Computed values

Q: What does optB88-vdW give for the (110) surface of GaAlSb2 (Pca21) (10.6 Å film)?
A: The electron affinity (EA) is 4.09 eV.

Q: What does r2SCAN give for a (11-20)-oriented ZnBi2O6 surface (#162) (8.2 Å film)?
A: The electron affinity (EA) is 6.99 eV.

Task: estimate the r2SCAN+rVV10 result for a (100)-oriented Ga3P2As surface (#12) (11.8 Å film).
Answer: electron affinity (EA) 3.99 eV

Task: estimate the HISS result for a (11-20)-oriented Sn2GeSe3 surface (#156) (8.2 Å film).
Answer: electron affinity (EA) 3.77 eV

Task: estimate the HISS+SOC result for a (110)-oriented Ta2SnO6 surface (#12) (14.1 Å film).
Answer: electron affinity (EA) 2.37 eV

Task: estimate the r2SCAN result for a (10-10)-oriented Pb2Sn2S3Se surface (#166) (4.8 Å film).
Answer: electron affinity (EA) 4.04 eV

Q: What does LDA give for a 2D slab of PtNiS4 (#10) (2 layers)?
A: The electron affinity (EA) is 5.75 eV.

Q: What does HLE16 give for a sheet of AlPS4 (C2/m) (3 layers)?
A: The electron affinity (EA) is 5.26 eV.

Task: estimate the LDA result for a 2D slab of Cu2CrSe4 (#111) (2 layers).
Answer: electron affinity (EA) 5.04 eV

Task: estimate the HSE03 result for a (100)-oriented Rb2KOCl surface (#63) (4.1 Å film).
Answer: electron affinity (EA) 0.90 eV

Q: What does HSE06+D3 give for a 2D slab of ScSbSe3 (#11) (1 layer)?
A: The electron affinity (EA) is 4.40 eV.

Task: estimate the r2SCAN result for a (11-20)-oriented GdTlSe2 surface (#166) (8.3 Å film).
Answer: electron affinity (EA) 2.91 eV

Q: What does sX-LDA give for a (001)-oriented CsInBr2 surface (#15) (6.7 Å film)?
A: The electron affinity (EA) is 2.09 eV.

Q: What does PBEsol give for a (100)-oriented surface of copper germanium selenide (Cu2GeSe3) (#36) (11.7 Å film)?
A: The electron affinity (EA) is 4.34 eV.

Task: estimate the HSE06 result for a (10-10)-oriented Cs2SnHgBr6 surface (#148) (9.2 Å film) (remark: doubtful: the cells may differ in a second way, such as a distortion that only some of them made, so their differences needn't come from the stated change).
Answer: electron affinity (EA) 3.39 eV

Task: estimate the HSE06+D3 result for a 2D slab of ZrS2I2 (#12) (1 layer).
Answer: electron affinity (EA) 4.30 eV

Q: What does r2SCAN+rVV10 give for a 2D slab of PtTeCl2 (#2) (4 layers)?
A: The electron affinity (EA) is 5.65 eV.

Q: What does HSE06 give for a 2D slab of Pt4S3Se5 (remark: doubtful)?
A: The electron affinity (EA) is 4.00 eV.

Q: What does MVS give for a 2D slab of silicon monoselenide (SiSe) (#36) (3 layers)?
A: The electron affinity (EA) is 4.24 eV.

Q: What does r2SCAN give for the (010) surface of Mg3ZnO4 (Cm) (6.6 Å film)?
A: The electron affinity (EA) is 2.64 eV.

Q: What does r2SCAN+D3(BJ) give for a 2D slab of Sb4Se3Te3 (#8) (1 layer) (remark: doubtful)?
A: The electron affinity (EA) is 4.48 eV.

Task: estimate the LDA result for a (001)-oriented KZrF5 surface (#71) (9.1 Å film).
Answer: electron affinity (EA) 3.49 eV

Task: estimate the LDA result for Sn_Sc in a sheet of scandium thiophosphate (ScPS4) (1 in 6) (remark: doubtful).
Answer: electron affinity (EA) 5.70 eV

Q: What does HSE06 give for a (110)-oriented BeGeSb2 surface (#122) (10.3 Å film)?
A: The electron affinity (EA) is 4.49 eV.